Calculated properties

zinc-blende GaN (F-43m), (110) surface, 6.4 Å film; optB86b-vdW (remark: doubtful: it includes the strain energy of another functional's geometry); surface formation energy 2.07 J m-2
In2Si2O7 (C2/m), (110) surface, 15.4 Å film; PBE+D3(BJ); surface formation energy 1.05 J m-2
W (tungsten), (110) facet, 6.7-Å-thick slab; rev-vdW-DF2; surface formation energy 3.74 J m-2; vs expt.: W (Im-3m): mean surface energy = 2.8 J/m² (crystal-vapor)
α-cristobalite SiO2 (P41212), (100) surface, 7.6 Å film; GGA-PBE; surface formation energy 0.73 J m-2; vs expt.: SiO2 (amorphous): mean surface energy = 0.26 J/m² (296 K, total surface energy (enthalpy), heat of solution)
t-lanthanum niobate (001) surface, 8.6-Å-thick slab; MACE-MPA-0 (machine-learned potential); surface formation energy 0.69 J m-2
rutile molybdenum dioxide (100) surface, 11.7-Å-thick slab; MACE-MPA-0 (machine-learned potential); surface formation energy 1.12 J m-2
PdTe2 (P-3m1), (11-20) surface, 10.1 Å film; PET-MAD-S 1.6 (machine-learned potential); surface formation energy 0.60 J m-2
L10 NiCu (P4/mmm), (110) surface, 10.5 Å film; GGA-PBEsol; surface formation energy 2.31 J m-2
MgZn2O3 (Cmc21), (100) surface, 4.9 Å film; rigid-ion Morse (force field); surface formation energy 1.28 J m-2
CaMoO$_{4}$ (calcium molybdate) (I4$_{1}$/a), (001) facet, 13.8-Å-thick slab; DFT-LDA; surface formation energy 0.65 J m-2
Ta$_{2}$HfC$_{3}$ (10$\bar{1}$0) surface (P$\bar{3}$m1), 5.5-Å-thick slab; GGA-PBEsol; surface formation energy 4.12 J m-2
PdNi3Si4 (P21/m), (010) surface, 8.5 Å film; PET-OMat-S (machine-learned potential); surface formation energy 1.52 J m-2
γ-tin(II) fluoride (001) surface (P4$_{1}$2$_{1}$2), 10.3-Å-thick slab; SevenNet-l3i5 (machine-learned potential); surface formation energy 0.15 J m-2
Li$_{2}$CuO$_{2}$ (lithium cuprate) (Immm), (010) facet, 5.4-Å-thick slab; DFT-LDA; surface formation energy 0.79 J m-2
AlBa$_{2}$As (010) surface (Amm2), 10.2-Å-thick slab; GGA-PBE; surface formation energy 0.60 J m-2
PbZn (110) surface (Pm$\bar{3}$m), 15.5-Å-thick slab; GGA-PBE; surface formation energy 0.32 J m-2
Hf$_{4}$N$_{3}$ (100) surface (I4/mmm), 9.1-Å-thick slab; GGA-PBE; surface formation energy 1.56 J m-2
AlFeF$_{5}$ (100) surface (Immm), 9.0-Å-thick slab; SevenNet-0 (machine-learned potential); surface formation energy 0.59 J m-2
monoclinic LiYO2 (P21/c), (010) surface, 15.2 Å film; GGA-PBEsol; surface formation energy 1.39 J m-2
Pb$_{2}$Mo (0001) surface (P6$_{2}$22), 10.1-Å-thick slab; MACE-MPA-0 (machine-learned potential); surface formation energy 0.45 J m-2
cubic titanium dihydride (110) surface, 14.1-Å-thick slab; DFT-LDA (remark: doubtful: it includes the strain energy of another functional's geometry); surface formation energy 1.96 J m-2
ZnMg$_{4}$S$_{5}$ (100) surface (C2/m), 10.6-Å-thick slab; vdW-DF-cx (remark: doubtful: it includes the strain energy of another functional's geometry); surface formation energy 1.51 J m-2
NiCoSi$_{2}$ (010) surface (Pmc2$_{1}$), 5.7-Å-thick slab; r2SCAN meta-GGA; surface formation energy 3.27 J m-2
Pd$_{2}$EuSi$_{2}$ (100) surface (I4/mmm), 4.2-Å-thick slab; MACE-MPA-0 (machine-learned potential); surface formation energy 1.05 J m-2
Sn$_{4}$GeS$_{3}$Te$_{2}$ (010) surface (R3m), 8.3-Å-thick slab; DFT-LDA (remark: doubtful: it includes the strain energy of another functional's geometry); surface formation energy 0.33 J m-2
V$_{3}$S$_{4}$ (trivanadium tetrasulfide) (P6$_{3}$/m), (0001) facet, 6.4-Å-thick slab; vdW-DF (remark: doubtful: it includes the strain energy of another functional's geometry); surface formation energy 0.90 J m-2
Ru$_{2}$NbTa (110) surface (P4/mmm), 6.4-Å-thick slab; GGA-PBEsol; surface formation energy 2.65 J m-2
CoFe (Pm-3m), (110) surface, 7.9 Å film; GGA-PBE (remark: doubtful: it includes the strain energy of another functional's geometry); surface formation energy 2.30 J m-2
MoPt2-type Ni$_{2}$V (001) surface, 11.3-Å-thick slab; PET-OMat-S (machine-learned potential); surface formation energy 2.52 J m-2
GaAs (gallium(III) arsenide) (R$\bar{3}$m), (0001) facet, 20.0-Å-thick slab; DFT-LDA (remark: doubtful: it includes the strain energy of another functional's geometry); surface formation energy 1.35 J m-2; vs expt.: GaAs (F-43m): surface energy = 0.76 J/m² (single crystal, (110) face, double cantilever beam)
MnP-type chromium monophosphide (010) surface, 6.0-Å-thick slab; MACE-MPA-0 (machine-learned potential); surface formation energy 1.91 J m-2
AlBN$_{2}$ (11$\bar{2}$0) surface (R3m), 8.5-Å-thick slab; r2SCAN meta-GGA (remark: doubtful: it includes the strain energy of another functional's geometry); surface formation energy 1.37 J m-2